First-principles data

formula  symmetry  functional  bandwidth of hyperbolic dispersion [eV]  average imaginary part of the interband relative permittivity (800–2500 nm)
SrIrGa3  Cmcm, No. 63  r²SCAN  0.00  32
La3Sb2S  Immm, No. 71  r2SCAN+rVV10  0.00  1.9
Mg6Pt2In  Immm, No. 71  r²SCAN  0.00  53
Ta5Pt3  Cmmm, No. 65  r²SCAN  0.00  65
La2Zn5Al  Cmcm, No. 63  r²SCAN  0.00  43
Y3Pd2CuAl3  P-62m, No. 189  r²SCAN  0.00  32
Sr2Pt5Si4  Fmmm, No. 69  r²SCAN  0.00  31
SrMg3Cu  P2_1/m, No. 11  r²SCAN  0.00  46
CaLa3Y3Se8  R-3m, No. 166  r2SCAN+rVV10  0.00  2.3
Ca3Au8In  R3m, No. 160  r²SCAN  0.00  53
BaAu2SnGe  P4/nmm  r²SCAN  0.00  31
Ca2Au5Al2  P4/mmm  r²SCAN  0.00  41
Mg2InN  R-3m, No. 166  r²SCAN  1.86  34
Ru3AlSi2  P4/mmm, No. 123  r²SCAN  0.00  3.5
Hf5Co2Pt  I4/mcm  r²SCAN  0.00  44
LaMgPd4Sn2  R-3m, No. 166  r²SCAN  0.00  27
La2Rh3PdGe4  P-4m2, No. 115  r²SCAN  0.00  40
ErPtGa  Pnma  r²SCAN  0.00  39
LaPdAgAu  R3m, No. 160  r²SCAN  0.00  37
Y2MgCu3Ga4  P-4m2  r²SCAN  0.00  29
WGa12Al6  R-3, No. 148  r²SCAN  0.00  73
Nb2FePd  P4/mmm, No. 123  r²SCAN  0.00  59
Mg6Ga5  C2/m, No. 12  r²SCAN  0.00  72
Ca2RhIn3  P6_3/mmc, No. 194  r²SCAN  0.00  28
Y5PSe5  C2/m, No. 12  r2SCAN+rVV10  0.00  3.8
Sc2CuAu  P4/mmm  r²SCAN  0.00  20
AgZn4Al  C2/c, No. 15  r²SCAN  0.00  41
Zr2PdZn  P4/mmm, No. 123  r²SCAN  0.00  44
SrAu2In2  I4/mmm, No. 139  r²SCAN  0.00  24
CoGa2Al6  P-62m, No. 189  r²SCAN  0.00  30
CaMg2Cu9  R-3m  r²SCAN  0.00  42
LaIr3Ge2  P6/mmm, No. 191  r²SCAN  0.36  24